First-principles data

GaSe(0001) (P6_3/mmc)/ScVO4(101) heterostructure
functional: r2SCAN+rVV10 with HSE06 band edges
valence offset (film less substrate): 1.71 eV
conduction offset (film less substrate): -0.634 eV

InSb(110)/Si(110) heterostructure, fit 3
functional: r2SCAN+rVV10 with HSE06 band edges
valence offset (film less substrate): 0.279 eV
conduction offset (film less substrate): -0.748 eV
lab value: the interface of Si with InSb: valence band offset 0 eV (in size), conduction band offset 0.94 eV (Si's edge is the higher, (110) face, amorphous Si on InSb(110), photoemission)

Ca3WO6(10-1)/Li3NbO4(110) heterostructure
functional: r2SCAN+rVV10 with HSE06 band edges
valence offset (film less substrate): 0.591 eV
conduction offset (film less substrate): -0.273 eV

SrCaGe(101)/Cu2ZnSiS4(110) heterostructure
functional: r2SCAN+rVV10 with HSE06 band edges
valence offset (film less substrate): 1.61 eV
conduction offset (film less substrate): -0.238 eV

P21/c La2Si2O7(100) on R-3m KLaS2(0001)
functional: r2SCAN+rVV10 with HSE06 band edges
valence offset (film less substrate): -1.77 eV
conduction offset (film less substrate): 1.74 eV

NaInSe2(11-20)/WSe2(0001) heterostructure
functional: r2SCAN+rVV10 with HSE06 band edges
valence offset (film less substrate): -0.558 eV
conduction offset (film less substrate): -0.192 eV

Sr2B2O5(001)/Bi2MoO6(100) heterostructure
functional: r2SCAN+rVV10 with HSE06 band edges
valence offset (film less substrate): -0.347 eV
conduction offset (film less substrate): 2.78 eV

LiAlSi(110)/ZnTe(110) heterostructure
functional: r2SCAN+rVV10 with HSE06 band edges
valence offset (film less substrate): 0.754 eV
conduction offset (film less substrate): -0.817 eV

LiZnN(110)/trigonal SiO2(01-11) heterostructure
functional: r2SCAN+rVV10 with HSE06 band edges
valence offset (film less substrate): 4.04 eV
conduction offset (film less substrate): -1.92 eV

Fm-3m PbS(110) on P63/mmc SrIn2P2(10-10)
functional: r2SCAN+rVV10 with HSE06 band edges
valence offset (film less substrate): -0.927 eV
conduction offset (film less substrate): -1.49 eV

Rb2PtS2(011)/AlInN2(010) [wurtzite (10-10)] heterostructure
functional: r2SCAN+rVV10 with HSE06 band edges
valence offset (film less substrate): 0.736 eV
conduction offset (film less substrate): 0.631 eV

Pna21 CdP2(100) on C2/c Ba2ZnO3(001)
functional: r2SCAN+rVV10 with HSE06 band edges
valence offset (film less substrate): 2.01 eV
conduction offset (film less substrate): -0.338 eV

R-3m KLuS2(0001) on Pm-3m KZnF3(100), fit 2
functional: r2SCAN+rVV10 with HSE06 band edges
valence offset (film less substrate): 3.48 eV
conduction offset (film less substrate): 0.383 eV

TeO2(110)/LuTaO4(010) heterostructure
functional: r2SCAN+rVV10 with HSE06 band edges
valence offset (film less substrate): 1.39 eV
conduction offset (film less substrate): -0.194 eV

BaZrO3(110)/cubic CdSe(110) heterostructure
functional: r2SCAN+rVV10 with HSE06 band edges
valence offset (film less substrate): -1.77 eV
conduction offset (film less substrate): 1.52 eV

Ba3As2O8(01-12)/AgCuS(010) heterostructure
functional: r2SCAN+rVV10 with HSE06 band edges
valence offset (film less substrate): -2.73 eV
conduction offset (film less substrate): 2.41 eV